Relaxed structures from a DFT study of interstitial C near the interface of SiO2 on 4H-SiC(1-100)

They can include metastable forms and reference structures, such as a clean host or a free molecule. Learned potentials proposed many of the starting structures, and made any amorphous part.

A periodic cell (C81H4O69Si112, charge +2), relaxed in r2SCAN:
266
Lattice="12.3112 0 0 0 10.0772 0 -0.1149 0.7693 25.09" pbc="T T T"
H 3.055 9.995 0.124
Si 7.64 5.183 0.167
Si 4.519 5.25 0.208
C 4.631 7.133 0.186
C 1.523 7.189 0.245
Si 10.777 5.188 0.312
Si 1.497 5.303 0.324
C 7.742 7.092 0.303
C 10.741 7.079 0.387
Si 3.037 2.781 1.114
C 6.104 4.622 1.087
C 9.171 4.586 1.106
Si 3.074 7.755 1.143
C 6.295 9.564 1.058
C 9.261 9.684 1.13
Si 0.03 2.683 1.162
Si 9.245 2.746 1.227
C -0.001 4.566 1.167
C 3.045 4.662 1.201
Si 6.137 7.674 1.194
Si 0.001 7.789 1.172
C 3.094 9.627 1.159
C 12.294 9.667 1.177
Si 6.153 2.789 1.285
Si 9.257 7.779 1.258
Si 4.661 0.175 1.937
C 4.603 2.082 1.943
Si 1.551 0.203 2.044
C 1.566 2.096 2.036
C 7.679 2.083 2.032
Si 7.731 0.176 2.058
Si 10.786 0.21 2.091
C 10.782 2.106 2.062
Si 6.125 5.224 2.945
Si 9.201 5.234 2.927
C 3.071 7.14 2.923
C 6.148 7.104 2.942
C 12.296 7.12 2.928
Si 12.296 5.221 2.951
Si 3.055 5.251 2.966
C 9.213 7.128 2.977
C 4.641 9.649 3.748
Si 1.536 2.719 3.825
Si 4.598 2.707 3.812
Si 7.683 2.712 3.847
Si 10.772 2.72 3.841
C 1.521 4.607 3.842
C 4.596 4.592 3.813
C 7.671 4.596 3.805
C 10.743 4.607 3.812
Si 1.525 7.754 3.831
Si 4.598 7.759 3.823
C 1.532 9.642 3.81
C 7.699 9.637 3.819
C 10.765 9.637 3.838
Si 10.772 7.748 3.853
Si 7.684 7.751 3.856
Si -0.002 0.196 4.726
Si 3.08 0.189 4.685
Si 6.152 0.191 4.699
Si 9.234 0.191 4.734
C -0.005 2.093 4.707
C 3.072 2.083 4.686
C 6.139 2.085 4.68
C 9.226 2.088 4.706
Si 1.513 5.236 5.629
Si 4.595 5.231 5.607
Si 7.676 5.234 5.61
Si 10.749 5.237 5.609
C 1.52 7.129 5.605
C 4.601 7.13 5.587
C 7.68 7.126 5.607
C 10.759 7.128 5.612
Si -0.021 2.717 6.495
Si 3.059 2.712 6.481
Si 6.139 2.712 6.472
Si 9.224 2.715 6.503
C 3.059 4.601 6.497
C 6.132 4.599 6.467
C 9.218 4.603 6.486
C 12.277 4.605 6.5
Si 3.062 7.75 6.498
Si -0.019 7.752 6.516
Si 6.141 7.753 6.492
Si 9.223 7.754 6.509
C -0.015 9.64 6.491
C 3.068 9.639 6.462
C 6.146 9.64 6.466
C 9.227 9.642 6.495
C 4.603 2.085 7.326
C 1.512 2.087 7.354
C 7.677 2.088 7.353
C 10.762 2.096 7.395
Si 1.522 10.271 7.377
Si 4.603 10.267 7.358
Si 7.684 10.272 7.377
Si 10.764 10.275 7.403
C 6.148 7.124 8.25
Si 3.057 5.23 8.297
Si 6.128 5.232 8.251
Si 9.215 5.237 8.281
Si 12.266 5.235 8.297
C -0.033 7.128 8.291
C 3.063 7.125 8.274
C 9.218 7.13 8.273
Si 1.495 2.706 9.138
Si 4.6 2.712 9.092
Si 7.67 2.716 9.137
C 7.661 4.603 9.105
C 4.603 9.623 9.119
C 7.685 9.642 9.143
Si 10.757 2.722 9.199
C 1.493 4.595 9.155
C 4.611 4.601 9.171
C 10.732 4.613 9.218
Si 4.624 7.739 9.154
Si 1.517 7.751 9.166
Si 7.68 7.756 9.164
Si 10.736 7.757 9.198
C 1.509 9.638 9.152
C 10.761 9.646 9.175
C 3.059 2.054 9.917
C 6.115 2.078 9.966
C 9.201 2.088 10.029
Si 3.066 10.234 10.016
Si 6.133 10.271 10.004
C -0.01 2.106 10.109
Si -0.02 10.279 10.09
Si 9.22 10.282 10.057
Si 1.482 5.242 10.933
Si 7.645 5.242 10.861
C 1.517 7.133 10.938
C 4.662 7.12 10.933
C 7.681 7.141 10.941
Si 4.646 5.227 10.996
Si 10.717 5.266 11.036
C 10.711 7.159 11
Si 3.037 2.706 11.621
Si 6.066 2.682 11.729
Si 9.209 2.693 11.812
C 3.032 4.593 11.754
C 9.118 4.57 11.791
Si 3.109 7.703 11.787
Si -0.031 7.772 11.82
Si 6.171 7.807 11.838
C 3.073 9.574 11.797
C 6.137 9.681 11.768
C 9.218 9.701 11.844
Si -0.016 2.763 11.937
C 6.203 4.556 11.866
C -0.048 4.658 11.939
Si 9.174 7.824 11.888
C -0.025 9.634 11.882
C 1.608 2.054 12.649
C 4.513 2.094 12.602
C 7.602 2.121 12.645
C 10.735 2.094 12.724
Si 1.561 10.229 12.687
Si 4.589 10.28 12.663
Si 7.645 10.333 12.688
Si 10.756 10.299 12.802
O 8.687 4.952 13.162
O 3.281 6.926 13.236
O 12.237 7.115 13.321
Si 7.143 4.456 13.542
Si 2.982 5.337 13.467
O 6.374 7.49 13.462
O 8.967 7.565 13.517
Si 0.071 5.517 13.632
H 10.67 2.486 13.75
O 2.112 2.525 13.95
O 7.3 2.841 13.896
Si 3.755 2.772 14.139
H 4.622 9.816 14.065
O 1.553 5.251 14.209
O 1.689 9.715 14.214
O 7.6 9.716 14.199
O 3.994 4.4 14.341
Si 7.642 8.085 14.343
O 10.795 9.832 14.374
O 11.357 5.109 14.812
O 6.619 5.126 14.882
O 4.165 2.064 15.505
O 2.753 7.739 15.717
Si 1.714 8.992 15.654
O 7.618 7.794 15.936
Si 11.15 9.408 15.903
O 0.192 8.507 15.96
O 11.009 3.085 16.437
Si 11.301 4.678 16.369
Si 6.06 5.151 16.397
O 5.013 6.39 16.494
O 9.906 8.693 16.625
O 2.23 10.097 16.738
O 11.497 0.603 16.824
Si 3.914 7.508 16.834
Si 4.16 2.825 16.935
O 5.454 3.765 16.973
O 2.925 3.858 17.116
O 0.412 4.935 17.143
O 10.078 5.412 17.116
O 4.557 8.998 17.14
Si 8.46 8.333 17.248
O 7.364 5.268 17.3
Si 11.673 2.032 17.468
Si 3.521 10.144 17.726
O 0.903 2.431 17.756
Si 1.497 3.939 17.843
O 4.123 1.557 17.954
Si 8.748 5.516 18.03
O 7.686 9.598 17.986
O 3.103 7.092 18.192
O 8.645 7.13 18.362
O 10.98 2.152 18.926
O 8.816 4.352 19.196
O 3.072 9.593 19.193
O 1.755 4.377 19.385
Si 3.187 8.009 19.521
Si 7.924 10.163 19.513
O 9.504 9.758 19.629
O 7.816 1.746 19.845
O 4.686 7.742 20.087
Si 8.523 3.213 20.336
Si 11.253 2.158 20.518
O 1.951 7.628 20.479
O 11.518 8.106 20.501
O 6.924 9.234 20.505
Si 10.574 9.407 20.772
Si 1.162 4.339 20.877
O 0.172 3.068 21.029
Si 6.008 7.931 20.963
O 11.503 10.707 21.027
O 9.872 2.758 21.115
O 0.327 5.718 21.144
O 6.862 6.537 21.063
Si 0.51 7.33 21.133
O 7.802 4.149 21.525
O 2.416 4.144 21.943
O 9.505 9.197 22.004
Si 7.681 5.646 22.143
O 8.955 6.653 22.514
O 5.421 7.936 22.49
O 0.565 7.901 22.647
Si 9.165 8.129 23.106
O 2.974 8.906 23.108
O 5.702 2.922 23.32
Si 2.73 4.507 23.478
Si 4.498 8.683 23.56
O 5.303 10.139 23.568
O 7.851 1.048 23.715
O 7.179 5.451 23.716
Si 1.438 8.786 23.651
O 0.881 10.331 23.689
O 4.107 5.392 23.78
O 10.635 0.974 23.857
O 1.471 5.433 23.916
H 10.717 5.582 23.977
O 10.396 8.303 24.116
O 7.675 8.632 24.05
Si 6.7 10.198 24.345
C 5.934 3.107 24.398
Si 12.111 1.09 24.559
Si 9.237 1.309 24.573
O 2.899 3.254 24.555
O 0.008 2.708 24.766
O 9.135 2.917 24.795

A periodic cell (C81H4O69Si112, charge -2), relaxed in r2SCAN:
266
Lattice="12.3112 0 0 0 10.0772 0 -0.1149 0.7693 25.09" pbc="T T T"
C 4.625 7.241 0.121
Si 7.7 5.141 0.232
C 1.517 7.169 0.234
H 3.057 10.04 0.196
Si 1.517 5.264 0.332
C 7.788 7.088 0.276
Si 10.764 5.129 0.38
C 10.757 7.021 0.363
Si 3.048 2.809 1.133
C 6.121 4.578 1.139
Si 3.097 7.75 1.109
Si 6.182 7.768 1.05
Si 0.007 2.653 1.184
Si 6.127 2.733 1.164
C 0.006 4.536 1.209
C 9.218 4.528 1.212
C 3.074 4.67 1.152
Si 12.303 7.745 1.167
Si 9.238 7.76 1.212
C 3.061 9.626 1.215
C 12.257 9.627 1.208
C 6.187 9.662 1.186
C 9.221 9.657 1.208
Si 9.215 2.7 1.259
Si 1.523 0.195 2.047
Si 4.613 0.213 2.027
C 4.571 2.105 2.024
Si 7.685 0.192 2.101
Si 10.75 0.185 2.11
C 1.547 2.082 2.057
C 7.663 2.081 2.093
C 10.776 2.072 2.105
Si 3.082 5.237 2.896
Si 6.117 5.218 2.877
Si 9.211 5.207 2.948
C -0.005 7.099 2.946
C 3.081 7.134 2.915
C 6.164 7.123 2.875
Si -0.005 5.195 2.964
C 9.238 7.109 2.976
Si 1.536 2.711 3.822
Si 4.589 2.718 3.798
Si 7.674 2.715 3.836
C 4.598 4.602 3.828
C 7.665 4.6 3.833
Si 1.542 7.74 3.812
Si 7.682 7.734 3.811
Si 10.773 7.73 3.842
Si 4.625 7.75 3.779
C 1.523 9.63 3.835
C 4.614 9.641 3.819
Si 10.768 2.706 3.851
C 1.541 4.598 3.853
C 10.759 4.591 3.858
C 7.691 9.624 3.865
C 10.762 9.619 3.873
Si -0.005 0.184 4.726
Si 3.07 0.186 4.699
Si 6.144 0.189 4.708
Si 9.225 0.183 4.737
C -0.004 2.081 4.734
C 3.064 2.08 4.717
C 6.133 2.083 4.705
C 9.223 2.08 4.738
Si 1.532 5.224 5.613
Si 4.604 5.227 5.582
Si 7.678 5.227 5.593
Si 10.763 5.224 5.614
C 1.534 7.12 5.614
C 4.616 7.125 5.584
C 7.689 7.12 5.605
C 10.772 7.116 5.628
Si -0.012 2.708 6.492
Si 3.064 2.707 6.474
Si 6.143 2.707 6.461
Si 9.229 2.708 6.498
C -0.016 4.597 6.519
C 3.073 4.596 6.513
C 6.138 4.594 6.481
C 9.226 4.597 6.505
Si -0.006 7.742 6.503
Si 3.08 7.742 6.48
Si 6.152 7.745 6.472
Si 9.228 7.744 6.492
C -0.008 9.63 6.511
C 3.067 9.631 6.49
C 6.151 9.633 6.491
C 9.233 9.632 6.516
C 4.609 2.078 7.341
C 1.519 2.079 7.374
C 7.683 2.081 7.368
C 10.771 2.089 7.412
Si 1.529 10.263 7.376
Si 4.609 10.261 7.355
Si 7.689 10.265 7.372
Si 10.772 10.267 7.396
Si 6.142 5.224 8.237
Si -0.026 5.225 8.289
Si 3.075 5.223 8.284
Si 9.228 5.228 8.27
C -0.014 7.119 8.3
C 3.082 7.118 8.28
C 6.164 7.117 8.253
C 9.232 7.122 8.279
Si 1.51 2.699 9.132
Si 4.614 2.706 9.085
Si 7.682 2.709 9.127
C 7.674 4.596 9.114
Si 4.642 7.732 9.142
C 4.617 9.617 9.13
Si 10.771 2.715 9.19
C 1.513 4.588 9.162
C 4.629 4.594 9.181
C 10.747 4.606 9.226
Si 1.536 7.743 9.157
Si 7.695 7.748 9.151
Si 10.753 7.749 9.183
C 1.524 9.63 9.163
C 7.699 9.634 9.152
C 10.776 9.638 9.182
C 3.075 2.048 9.926
C 6.129 2.071 9.974
C 9.215 2.082 10.034
Si 3.083 10.228 10.01
Si 6.148 10.264 9.998
Si 9.235 10.275 10.044
C 0.006 2.097 10.116
Si -0.002 10.271 10.079
Si 1.509 5.235 10.918
Si 7.667 5.234 10.855
C 1.542 7.126 10.942
C 4.685 7.113 10.935
C 7.701 7.133 10.941
Si 4.669 5.219 10.984
Si 10.739 5.258 11.024
C 10.735 7.151 10.998
Si 3.059 2.701 11.618
Si 6.087 2.676 11.722
Si 9.229 2.687 11.802
C 3.057 4.588 11.755
C 9.141 4.564 11.794
Si 3.133 7.698 11.778
Si -0.008 7.762 11.812
Si 6.194 7.799 11.83
C 3.096 9.569 11.8
C 6.157 9.674 11.771
C 9.239 9.693 11.835
Si 0.005 2.754 11.925
C 6.226 4.549 11.874
C -0.018 4.648 11.923
Si 9.199 7.816 11.868
C 0.003 9.625 11.877
C 4.535 2.089 12.607
C 7.623 2.114 12.644
C 1.631 2.053 12.65
C 10.756 2.085 12.721
Si 1.586 10.227 12.678
Si 4.611 10.275 12.659
Si 7.67 10.325 12.676
Si 10.782 10.288 12.773
O 8.712 4.936 13.171
O 3.31 6.927 13.235
O -0.052 7.099 13.317
Si 7.166 4.444 13.539
Si 3.015 5.337 13.454
O 6.405 7.483 13.46
O 9.002 7.554 13.5
Si 0.111 5.497 13.598
H 10.691 2.466 13.749
O 7.324 2.829 13.901
O 2.136 2.52 13.957
Si 3.779 2.773 14.138
H 4.644 9.818 14.065
O 1.588 5.253 14.198
O 1.73 9.735 14.213
O 7.635 9.707 14.19
O 4.021 4.402 14.337
Si 7.683 8.076 14.325
O 10.841 9.793 14.332
O 11.405 5.028 14.754
O 6.653 5.109 14.886
O 4.202 2.086 15.512
O 2.831 7.772 15.707
Si 1.781 9.012 15.651
O 7.687 7.778 15.91
O 0.266 8.503 15.943
Si 11.219 9.396 15.857
Si 11.32 4.681 16.33
Si 6.102 5.174 16.404
O 10.976 3.106 16.474
O 5.077 6.432 16.462
O 9.997 8.659 16.571
O 11.558 0.632 16.709
O 2.285 10.12 16.732
Si 3.985 7.546 16.838
Si 4.174 2.851 16.942
O 10.097 5.519 16.94
O 5.459 3.806 16.983
O 2.923 3.863 17.103
O 0.423 4.939 17.116
O 4.618 9.043 17.127
Si 8.545 8.345 17.207
O 7.4 5.287 17.307
Si 11.671 2.02 17.457
O 0.897 2.441 17.723
Si 3.564 10.16 17.743
Si 1.497 3.943 17.848
O 7.819 9.66 17.851
O 4.147 1.585 17.959
Si 8.832 5.546 17.958
O 3.187 7.116 18.181
O 8.72 7.149 18.315
O 10.977 2.016 18.897
O 9.055 4.314 18.993
O 3.105 9.595 19.186
O 1.756 4.357 19.38
Si 7.991 10.232 19.4
Si 3.256 8.007 19.548
O 7.877 1.818 19.6
O 9.536 9.762 19.623
O 4.741 7.769 20.101
Si 8.553 3.264 20.174
O 6.909 9.396 20.296
O 1.986 7.58 20.413
O 11.603 8.126 20.396
Si 11.199 2.096 20.507
Si 10.574 9.339 20.794
O 0.101 3.055 20.923
Si 1.111 4.311 20.875
O 9.823 2.743 21.041
Si 6.064 8.139 20.975
O 7.739 4.266 21.145
O 0.314 5.715 21.073
O 6.941 6.792 21.07
Si 0.541 7.323 21.095
O 11.464 10.68 21.066
O 2.273 4.022 21.97
Si 7.749 5.691 22.02
O 9.57 8.985 21.988
O 9.247 6.435 22.188
O 5.469 8.596 22.382
O 0.636 7.89 22.583
Si 9.302 7.821 23.079
O 2.944 8.995 23.098
Si 2.584 4.414 23.52
Si 4.497 8.994 23.594
O 3.878 5.34 23.67
C 7.104 5.519 23.661
Si 1.429 8.788 23.654
O 0.765 10.295 23.691
O 5.958 6.398 23.825
O 4.941 10.571 23.779
O 10.502 0.848 23.909
O 7.649 0.932 23.891
O 1.302 5.33 23.942
O 10.627 8.046 24.018
O 8.003 8.294 23.977
H 10.672 5.45 24.068
Si 11.99 1.029 24.585
Si 6.172 1.147 24.591
Si 9.082 1.203 24.628
O 2.774 3.181 24.6
O -0.096 2.647 24.793
O 5.95 2.742 24.792
O 9.132 2.822 24.851
Si 4.706 6.085 24.94

A periodic cell (C81H4O69Si112, charge -2), relaxed in r2SCAN:
266
Lattice="12.3112 0 0 0 10.0772 0 -0.1149 0.7693 25.09" pbc="T T T"
Si 7.601 5.315 0.144
Si 4.535 5.245 0.243
C 4.607 7.117 0.197
C 1.503 7.201 0.192
H 3.078 10.04 0.192
Si 10.748 5.175 0.337
Si 1.495 5.306 0.304
C 10.68 7.061 0.328
C 7.632 7.261 0.257
Si 6.096 2.726 1.125
C 6.111 4.635 1.065
C 9.137 4.594 1.077
Si 3.069 7.77 1.121
Si 12.268 7.789 1.119
Si 0.002 2.687 1.181
Si 9.162 2.719 1.168
Si 3.034 2.778 1.151
C -0.006 4.572 1.168
C 3.023 4.665 1.204
Si 6.098 7.839 1.193
Si 9.166 7.8 1.191
C 3.063 9.636 1.214
C 9.241 9.682 1.201
C 12.276 9.667 1.206
C 6.128 9.645 1.267
Si 4.633 0.212 2.023
Si 7.617 0.202 2.03
C 4.542 2.117 2.029
C 7.637 2.102 2.032
Si 1.53 0.204 2.066
Si 10.745 0.219 2.107
C 1.531 2.1 2.06
C 10.742 2.121 2.057
Si 6.109 5.235 2.888
Si 9.165 5.236 2.89
Si 12.277 5.225 2.941
C 3.038 7.149 2.92
C 6.097 7.116 2.948
C 9.18 7.132 2.942
C 12.266 7.126 2.902
Si 3.04 5.259 2.961
Si 1.512 2.723 3.837
Si 4.563 2.72 3.8
Si 7.643 2.715 3.799
Si 10.733 2.726 3.825
C 1.499 4.614 3.848
C 4.578 4.608 3.818
C 7.648 4.603 3.798
C 10.719 4.613 3.806
Si 1.498 7.762 3.809
Si 4.574 7.776 3.822
Si 7.638 7.764 3.822
Si 10.729 7.752 3.815
C 1.499 9.648 3.843
C 7.68 9.65 3.847
C 4.564 9.659 3.846
C 10.744 9.641 3.861
Si 3.042 0.202 4.722
Si 6.12 0.194 4.697
Si 9.196 0.196 4.727
Si 12.277 0.2 4.73
C 3.032 2.098 4.728
C 6.11 2.091 4.688
C 9.196 2.093 4.71
C 12.27 2.097 4.717
Si 1.494 5.234 5.618
Si 4.572 5.235 5.587
Si 7.65 5.232 5.576
Si 10.723 5.237 5.588
C 1.491 7.131 5.605
C 4.567 7.131 5.605
C 7.655 7.127 5.602
C 10.733 7.129 5.599
Si 6.115 2.712 6.448
Si 3.026 2.719 6.484
Si 9.196 2.715 6.482
Si 12.264 2.718 6.486
C 3.038 4.606 6.508
C 6.11 4.6 6.468
C 9.194 4.603 6.484
C 12.253 4.607 6.502
Si 3.035 7.752 6.494
Si 6.117 7.753 6.476
Si 9.194 7.754 6.486
Si 12.264 7.753 6.496
C 3.027 9.64 6.507
C 6.123 9.639 6.489
C 9.208 9.642 6.512
C 12.27 9.641 6.51
C 4.579 2.085 7.335
C 1.477 2.088 7.376
C 7.653 2.085 7.357
C 10.736 2.097 7.404
Si 1.491 10.272 7.388
Si 4.58 10.267 7.357
Si 7.661 10.268 7.37
Si 10.739 10.275 7.399
Si 6.108 5.227 8.232
Si 3.04 5.225 8.285
Si 9.198 5.23 8.258
Si 12.246 5.232 8.281
C 3.038 7.121 8.285
C 6.129 7.12 8.253
C 9.199 7.125 8.272
C 12.257 7.125 8.29
Si 1.472 2.704 9.134
Si 4.579 2.708 9.082
Si 7.653 2.709 9.118
C 7.644 4.597 9.102
Si 4.606 7.734 9.143
Si 7.662 7.749 9.15
C 4.586 9.618 9.133
Si 10.737 2.719 9.188
C 1.473 4.593 9.161
C 4.597 4.595 9.177
C 10.715 4.609 9.22
Si 1.495 7.747 9.159
Si 10.718 7.752 9.182
C 1.484 9.633 9.175
C 7.671 9.634 9.155
C 10.746 9.642 9.188
C 3.037 2.046 9.919
C 6.099 2.069 9.965
C 9.182 2.079 10.03
Si 3.047 10.228 10.014
Si 6.12 10.263 9.999
C -0.032 2.103 10.125
Si -0.037 10.277 10.095
Si 9.205 10.275 10.054
Si 7.636 5.232 10.844
Si 1.467 5.235 10.92
C 1.502 7.126 10.943
C 4.652 7.111 10.936
C 7.671 7.131 10.943
Si 4.637 5.215 10.98
Si 10.707 5.255 11.019
C 10.703 7.15 10.999
Si 3.024 2.699 11.608
Si 6.056 2.672 11.711
Si 9.197 2.681 11.796
C 3.02 4.584 11.751
C 9.112 4.559 11.78
Si 3.098 7.693 11.776
Si -0.042 7.764 11.816
Si 6.163 7.794 11.835
C 3.063 9.564 11.805
C 6.129 9.668 11.775
Si -0.032 2.756 11.934
C 6.199 4.546 11.868
C 12.252 4.65 11.943
Si 9.169 7.812 11.874
C -0.031 9.626 11.901
C 9.213 9.689 11.854
C 4.503 2.083 12.591
C 7.591 2.106 12.639
C 1.599 2.052 12.653
C 10.719 2.086 12.732
Si 1.56 10.228 12.691
Si 4.581 10.27 12.656
Si 7.638 10.317 12.685
Si 10.752 10.29 12.806
O 8.695 4.929 13.16
O 3.271 6.914 13.23
O 12.23 7.108 13.325
Si 7.151 4.434 13.52
Si 2.977 5.324 13.451
O 6.379 7.479 13.47
O 8.978 7.548 13.511
Si 0.072 5.509 13.619
H 10.645 2.477 13.756
O 7.298 2.824 13.897
O 2.111 2.524 13.958
Si 3.756 2.766 14.118
H 4.618 9.818 14.063
O 1.552 5.245 14.21
O 7.606 9.698 14.205
O 1.723 9.759 14.24
O 3.995 4.394 14.332
Si 7.658 8.066 14.338
O 10.828 9.839 14.394
O 11.374 5.11 14.82
O 6.673 5.105 14.877
O 4.199 2.047 15.473
O 2.819 7.738 15.668
Si 1.782 8.992 15.653
O 7.676 7.755 15.93
O 0.266 8.491 15.946
Si 11.209 9.365 15.899
O 11.117 3.006 16.341
Si 11.35 4.613 16.355
Si 6.119 5.131 16.385
O 5.085 6.379 16.424
O 10.009 8.554 16.582
Si 4.002 7.508 16.762
O 2.297 10.047 16.787
O 11.509 0.534 16.882
Si 4.206 2.803 16.902
O 5.495 3.748 16.945
O 4.656 9.002 17.023
O 2.967 3.827 17.068
O 0.45 4.871 17.148
O 10.108 5.277 17.125
Si 8.562 8.246 17.234
O 7.407 5.231 17.309
Si 11.738 1.996 17.444
O 0.98 2.368 17.714
Si 3.637 10.104 17.716
Si 1.557 3.885 17.836
O 4.195 1.539 17.921
O 7.882 9.543 17.968
Si 8.794 5.423 18.061
O 3.222 7.092 18.126
O 8.745 7.047 18.348
O 11.047 2.246 18.878
O 8.849 4.255 19.202
O 3.329 9.521 19.198
O 1.873 4.31 19.358
Si 3.543 7.926 19.484
Si 8.129 10.062 19.522
O 9.739 9.727 19.61
O 7.953 1.637 19.805
O 5.099 7.636 19.77
O -0.051 8.315 19.966
Si 8.576 3.104 20.363
O 7.105 9.146 20.438
Si 11.353 2.193 20.478
Si 11.061 9.33 20.475
O 2.477 7.472 20.583
O 11.759 0.67 20.856
Si 1.272 4.392 20.864
Si 6.214 7.808 20.942
O 0.198 3.188 20.987
O 0.528 5.838 20.999
O 7.048 6.414 21.019
Si 0.906 7.421 20.975
O 9.953 2.674 21.108
O 7.797 3.972 21.511
O 10.429 8.497 21.65
O 2.474 4.151 21.948
Si 7.859 5.499 22.105
O 9.37 6.159 22.184
O 5.227 7.74 22.254
O 0.788 8.056 22.451
Si 9.552 7.703 22.689
O 8.029 8.288 22.699
O 3.114 9.067 23.171
O 5.613 2.75 23.431
Si 2.771 4.499 23.513
Si 4.618 8.565 23.536
O 5.811 9.675 23.547
O 7.34 5.61 23.645
Si 1.552 8.861 23.627
O 0.948 10.383 23.712
O 8.127 10.618 23.697
O 4.109 5.412 23.797
O 10.702 0.87 23.886
O 1.479 5.43 23.891
Si 7.338 9.212 23.869
H 10.743 5.526 24.019
O 10.392 8.126 24.008
C 6.247 3.05 24.376
Si 12.142 1.089 24.596
Si 9.276 1.17 24.616
O 2.855 3.255 24.585
O -0.002 2.713 24.782
O 9.178 2.786 24.773
